{"compound": "interstitial F in the subsurface of Al-terminated θ-CuAl₂(001)", "system": "1.4 fluorine atoms per nm², in the most stable of the sites lying 2.15 to 5 Å under the surface", "method": "r2SCAN+rVV10 on rescaled rev-vdW-DF2 geometries", "remark": "the same calculation in rev-vdW-DF2 missed its lab check on pure metals", "absorption energy (F taken from gaseous HF minus ½ H2, negative if exothermic) [eV]": -0.51}